First-principles data

[HSE06] BiOTe (space group I4/mmm) (remark: doubtful): calculated minimum direct energy gap = 0.993 eV
[PET-MAD-S 1.6+D3(BJ) (machine-learned potential)] ordered GaAs0.6Sb0.4 (space group R3m): average volume per atom = 25 Å³ per atom
[r2SCAN] hcp Ag (space group P63/mmc), +2.25% shear strain between [0001] and [11-20]: lowest optical-branch frequency at the BZ center (negative for an imaginary mode) = 63.06 cm-1
[G0W0+BSE] K2SO3 (potassium sulfite) (space group P-3m1): binding energy E_b of the lowest-energy direct exciton = 2.154 eV, E_X (lowest bright state) = 6.330 eV, BSE refractive index at 589 nm = 1.606
[HSE06] 4H-zinc sulphide, +3.6% biaxial (0001) strain at constant perpendicular cell length: calculated minimum direct energy gap = 3.103 eV [experimental value: unstrained ZnS (4H, P63mc): band gap = 3.85 eV]
[r2SCAN+D3(BJ)] AsBiCa2Cu2 (space group P-6m2): calculated E_g = 0.0 eV
[r2SCAN] IKO6Sr2 (space group R-3), +1.5% isotropic strain within the (11-20) plane (remark: doubtful: the cells may differ in a second way, such as a distortion that only some of them made, so their differences needn't come from the stated change): low-frequency dielectric constant = 10
[PBEsol] LaS2Tl (space group R-3m): average volume per atom = 28 Å³ per atom
[r2SCAN] NaSnBr3 (space group Cmc21): calculated E_g = 2.6 eV
[LDA (VWN)] CaInGeH (space group P3m1): electron band mass = 0.26 m_e
[HSE06+D3] CH4 (space group C2/c), at 6 GPa: lattice parameter a = 6.388 Å, b lattice parameter = 3.386 Å, unit-cell edge length c = 6.394 Å, calculated density = 0.895 g/cm3, mean NN distance = 1.082 Å, d_min(H–first shell) = 1.081 Å
[r2SCAN] MnNb2Ti (space group Immm): lowest optical-branch frequency at the BZ center (negative for an imaginary mode) = 169.9 cm-1